Q: What does HSE06 give for cubic BiAuS2 (space group Fd-3m, no. 227)?
A: The computed electronic band gap is 0.31 eV.

Task: estimate the r2SCAN+rVV10 result for Ra2Pd2Ag (space group Immm).
Answer: net magnetic moment μ 0.00 μB per atom

Q: What does r2SCAN, of the electrons alone, at long wavelengths give for tetragonal Cs2OsWO8 (space group I-42m, no. 121)?
A: The refractive index is 1.756 and the optical birefringence is 0.109.

Q: What does PBEsol give for tetragonal Ni5PdGaTe2 (space group I4mm, no. 107)?
A: The ωln is 10.4 meV and the product λ⟨ω²⟩ of EPC constant and mean square phonon frequency is 52 meV².

Q: What does r2SCAN give for trigonal TiReTc (space group P-3m1, no. 164)?
A: The ⟨σ_abs⟩/V over the 700–1350 nm band for a small sphere in H₂O is 2.3 μm² per μm³ and the ⟨σ_abs⟩/V over the 400–700 nm band for a small sphere in H₂O is 8.0 μm² per μm³.

Task: estimate the HSE06 result for tetragonal LuAsO4 (space group I41/amd, no. 141).
Answer: ΔEf -2.46 eV/atom

Q: What does r2SCAN give for orthorhombic Al4As2O9 (space group Pbam, no. 55)?
A: The mean atomic volume is 11.3 Å³/atom.

Task: estimate the r2SCAN result for tetragonal MgCu2CdSb2 (space group P-4m2, no. 115).
Answer: electrical resistivity at 300 K 20.7 uOhm cm

Task: estimate the r2SCAN+rVV10 result for orthorhombic HfSnS3 (space group Cmc21, no. 36).
Answer: ΔEf -1.26 eV/atom

Task: estimate the r2SCAN result for CsCl-type CaPd (space group Pm-3m, no. 221).
Answer: density 5.64 g cm⁻³, E_hull (compound itself excluded from the hull) 9 meV atom⁻¹ and electronic DOS g(EF) 0.34 per eV per atom

Q: What does r2SCAN give for ThPtSn (space group Pnma)?
A: The mean atomic volume is 23.4 Å³/atom.

Task: estimate the PBEsol result for RuIr4PtBe4 (space group P4/mmm).
Answer: ΔEf -0.51 eV/atom